Simulation summary

- Fe2Co3Pt2Ni intermetallic (#38): MS-B86bl net magnetization 1.59 μB/atom
- BaFeSeO6 (#149): DFT (r2SCAN) net magnetization 0.22 μB/atom